{"formula": "Ti2GaN", "sg": "P63/mmc", "case": "Ge substituting for Ga, 1 in 8", "xc": "PET-OMAD-S (machine-learned potential)", "substitution energy [eV]": -0.17}
{"formula": "Co3Ir3MoW", "sg": "P-6m2", "case": "Mn replacing Co (Mn_Co), 1 of 9 replaced", "xc": "PET-OMat-S (machine-learned potential)", "substitution energy [eV]": -0.03}
{"formula": "Ca2Cu4PSi3", "sg": "P4mm", "case": "C replacing P (C_P), 1 of 4 replaced", "xc": "DFT-r2SCAN", "substitution energy [eV]": 3.09}
{"formula": "AgPd4", "sg": "C2/m", "case": "Cu replacing Pd (Cu_Pd) (next to 4 Ag and 8 Pd), 1 of 28 replaced", "xc": "DFT-r2SCAN", "substitution energy [eV]": -0.14}
{"formula": "AuBa2BrO2", "sg": "R-3m", "case": "S replacing Br (S_Br), 1 of 4 replaced", "xc": "SevenNet-0 (machine-learned potential)", "substitution energy [eV]": 1.74}
{"formula": "Ag2Ca3Zn", "sg": "P4/mmm", "case": "Zr replacing Ca (Zr_Ca) (next to 4 Ag and 4 Zn), 1 of 12 replaced", "xc": "DFT (LDA)", "remark": "doubtful: it includes the strain energy of another functional's geometry", "substitution energy [eV]": 0.17}
{"formula": "stannite Cu2MnSe4Sn", "case": "Sb replacing Sn (Sb_Sn), 1 of 4 replaced", "xc": "PET-OMat-S (machine-learned potential)", "substitution energy [eV]": 0.85}
{"formula": "AgZn2GaSe4", "sg": "Pm", "case": "P substituting for Se (next to 1 Ga and 3 Zn), 1 in 16", "xc": "mBEEF", "remark": "doubtful: it includes the strain energy of another functional's geometry", "substitution energy [eV]": 1.04}
{"formula": "Au9BiGa2", "sg": "P6/mmm", "case": "Cd replacing Ga (Cd_Ga), 1 of 6 replaced", "xc": "DFT-HSE06", "remark": "doubtful: it relaxed to a cell whose proportions differ from the given one's by over 8%", "substitution energy [eV]": 0.28}
{"formula": "chalcopyrite ZnSnAs2", "sg": "I-42d", "case": "Ag substituting for Zn, 1 in 8", "xc": "r²SCAN+rVV10", "substitution energy [eV]": 1.44}
{"formula": "Ag2S", "sg": "Cmcm", "case": "Pt replacing Ag (Pt_Ag) (6-fold site), 1 of 16 replaced", "xc": "DFT-PBEsol", "substitution energy [eV]": 0.64}
{"formula": "A15 V3Pt", "sg": "Pm-3n", "case": "Ru substituting for V, 1 in 24", "xc": "SevenNet-l3i5 (machine-learned potential)", "substitution energy [eV]": -0.58}
{"formula": "M-type GdO4Ta", "sg": "C2/c", "case": "Re replacing Ta (Re_Ta), 1 of 4 replaced", "xc": "PET-OMat-S (machine-learned potential)", "substitution energy [eV]": 5.82}
{"formula": "SrCuSi3", "sg": "I4mm", "case": "As substituting for Si (5-fold site), 1 in 27", "xc": "DFT-r2SCAN", "substitution energy [eV]": -0.08}
{"formula": "SrCuAs", "sg": "I41md", "case": "La substituting for Sr, 1 in 10", "xc": "DFT-HSE06", "remark": "doubtful: it includes the strain energy of another functional's geometry", "substitution energy [eV]": -0.42}
{"formula": "Hf2NbCN2", "sg": "I4mm", "case": "Ti substituting for Hf (next to 4 C and 2 N), 1 in 10", "xc": "DFT-HSE06", "remark": "doubtful: it includes the strain energy of another functional's geometry", "substitution energy [eV]": -0.09}
{"formula": "InIrY4", "sg": "F-43m", "case": "Ru replacing Ir (Ru_Ir), 1 of 4 replaced", "xc": "SevenNet-l3i5 (machine-learned potential)", "substitution energy [eV]": 1.16}
{"formula": "chalcostibite CuS2Sb", "case": "Ga replacing Sb (Ga_Sb), 1 of 8 replaced", "xc": "r²SCAN+D3(BJ)+SOC", "remark": "doubtful: it includes the strain energy of another functional's geometry", "substitution energy [eV]": -0.56}
{"formula": "Hf2Si", "sg": "I4/mcm", "case": "Pb replacing Hf (Pb_Hf), 1 of 16 replaced", "xc": "DFT-PBEsol", "substitution energy [eV]": 2.32}
{"formula": "CdCs2S2", "sg": "Ibam", "case": "Ga replacing Cd (Ga_Cd), 1 of 6 replaced", "xc": "MACE-MPA-0+D3(BJ) (machine-learned potential)", "substitution energy [eV]": -0.29}
{"formula": "Cu2Ga2MgSr", "sg": "C2/m", "case": "Ca replacing Mg (Ca_Mg), 1 of 4 replaced", "xc": "SevenNet-0 (machine-learned potential)", "substitution energy [eV]": 0.13}
{"formula": "AlCuGaHf", "sg": "Pmmm", "case": "Au replacing Ga (Au_Ga), 1 of 8 replaced", "xc": "DFT (LDA)", "remark": "doubtful: it includes the strain energy of another functional's geometry", "substitution energy [eV]": 0.35}
{"formula": "Ti2Ge", "sg": "P31m", "case": "Al substituting for Ge (site 1 of 2), 1 in 9", "xc": "DFT-PBEsol", "substitution energy [eV]": 1.81}
{"formula": "Co3FeSc2", "sg": "R-3m", "case": "Ti replacing Sc (Ti_Sc), 1 of 8 replaced", "xc": "r²SCAN+rVV10", "remark": "doubtful", "substitution energy [eV]": 0.21}
{"formula": "NiSi2", "sg": "Fm-3m", "case": "Ru replacing Si (Ru_Si), 1 of 16 replaced", "xc": "OFR2", "substitution energy [eV]": 0.65}
{"formula": "CdCl3Fr", "sg": "Pm-3m", "case": "Zn replacing Cd (Zn_Cd), 1 of 8 replaced", "xc": "DFT-HSE06", "remark": "doubtful: it includes the strain energy of another functional's geometry", "substitution energy [eV]": 0.30}
{"formula": "Al3Si2Y2", "sg": "C2/m", "case": "Hf replacing Y (Hf_Y), 1 of 8 replaced", "xc": "PET-OMat-S (machine-learned potential)", "substitution energy [eV]": 0.62}
{"formula": "hexagonal SnTi3", "case": "In replacing Sn (In_Sn), 1 of 6 replaced", "xc": "vdW-DF", "remark": "doubtful: it includes the strain energy of another functional's geometry", "substitution energy [eV]": 0.53}
{"formula": "PtS5Se3Sn3", "sg": "Pm", "case": "Te replacing S (Te_S) (site 1 of 5), 1 of 10 replaced", "xc": "r²SCAN+D3(BJ)-ATM", "substitution energy [eV]": 0.89}
{"formula": "Al3Ga5N6P2", "sg": "Cm", "case": "Ge replacing P (Ge_P) (next to 3 Al and 1 Ga), 1 of 4 replaced", "xc": "DFT-r2SCAN", "remark": "doubtful", "substitution energy [eV]": 2.66}
{"formula": "CuMoNb2", "sg": "P4/mmm", "case": "W replacing Mo (W_Mo), 1 of 8 replaced", "xc": "DFT-PBEsol", "substitution energy [eV]": 0.20}
{"formula": "Ba3LaO9Sn2", "sg": "P-3m1", "case": "In replacing Sn (In_Sn), 1 of 4 replaced", "xc": "DFT (LDA)", "remark": "doubtful: it includes the strain energy of another functional's geometry", "substitution energy [eV]": 2.63}